DFT results

| Compound | System | Theory | Remark | Result |
|---|---|---|---|---|
| In-Zn-O in the amorphous phase (In:Zn at. ratio 1:1) | metal with a share of the trapped electrons at an O vacancy (charge 0) | HSE06 on r²SCAN geometries | such values missed their lab check; a learned potential made the glass; some sites may ionize in a larger cell; some sites aren't minima in HSE06; some sites include a lasting rearrangement of the glass | arithmetic mean of the unsigned ⁶⁷Zn quadrupole couplings C_Q (eQV_zz/h) at 8 such zinc sites 29.5 MHz; lowest absolute value of C_Q(⁶⁷Zn) across 8 Zn-occupied sites 4.1 MHz; ⁶⁷Zn C_Q magnitude (max of 8 Zn sites) 56.1 MHz; standard deviation (1σ) of the magnitude of the ⁶⁷Zn quadrupolar coupling constant C_Q over 8 Zn sites 17.3 MHz |
| Ga-Zn-O in the amorphous phase (Ga:Zn at. ratio 1:5) | nearest metal to an H on metal at interstitial H (charge -1) | LAK on r²SCAN geometries | such values missed their lab check; a learned potential made the glass; some sites include a lasting rearrangement of the glass; most sites probably have a lower form | arithmetic mean of the unsigned ⁶⁷Zn quadrupole couplings C_Q (eQV_zz/h) at 7 such zinc sites 20.7 MHz; lowest absolute value of C_Q(⁶⁷Zn) across 7 Zn-occupied sites 10.1 MHz; ⁶⁷Zn C_Q magnitude (max of 7 Zn sites) 34.2 MHz; standard deviation (1σ) of the magnitude of the ⁶⁷Zn quadrupolar coupling constant C_Q over 7 Zn sites 7.5 MHz |
| a-In–Ga–Zn–O with cation ratio In:Ga:Zn = 3:1:1 | nearest metal to an H on metal at interstitial H (charge -1) | HSE06 on r²SCAN geometries | such values missed their lab check; a learned potential made the glass; some sites include a lasting rearrangement of the glass; most sites probably have a lower form | arithmetic mean of the unsigned ⁶⁷Zn quadrupole couplings C_Q (eQV_zz/h) at 4 such zinc sites 16.9 MHz; lowest absolute value of C_Q(⁶⁷Zn) across 4 Zn-occupied sites 12.6 MHz; ⁶⁷Zn C_Q magnitude (max of 4 Zn sites) 21.9 MHz; standard deviation (1σ) of the magnitude of the ⁶⁷Zn quadrupolar coupling constant C_Q over 4 Zn sites 4.4 MHz |
| InGaZnO4 (amorphous, low density, 5.53 g/cm³) | metal atom (of those within 4 Å) whose 1s level changes most at interstitial H (charge +1) | r2SCAN meta-GGA | such values missed their lab check; a learned potential made the glass; some sites aren't minima in HSE06; some sites include a lasting rearrangement of the glass | arithmetic mean of the unsigned ⁶⁷Zn quadrupole couplings C_Q (eQV_zz/h) at 11 such zinc sites 27.1 MHz; lowest absolute value of C_Q(⁶⁷Zn) across 11 Zn-occupied sites 10.7 MHz; ⁶⁷Zn C_Q magnitude (max of 11 Zn sites) 55.6 MHz; standard deviation (1σ) of the magnitude of the ⁶⁷Zn quadrupolar coupling constant C_Q over 11 Zn sites 12.2 MHz |
| amorphous In-Ga-Zn oxide (In:Ga:Zn = 1:1:2) | metal with a share of the trapped electrons at interstitial H (charge -1; with two electrons trapped on metals) | r2SCAN meta-GGA | such values missed their lab check; a learned potential made the glass; some sites may ionize in a larger cell; some sites include a lasting rearrangement of the glass; most sites are probably less stable than at charge +1 | arithmetic mean of the unsigned ⁶⁷Zn quadrupole couplings C_Q (eQV_zz/h) at 8 such zinc sites 20.8 MHz; lowest absolute value of C_Q(⁶⁷Zn) across 8 Zn-occupied sites 11.3 MHz; ⁶⁷Zn C_Q magnitude (max of 8 Zn sites) 29.6 MHz; standard deviation (1σ) of the magnitude of the ⁶⁷Zn quadrupolar coupling constant C_Q over 8 Zn sites 5.7 MHz |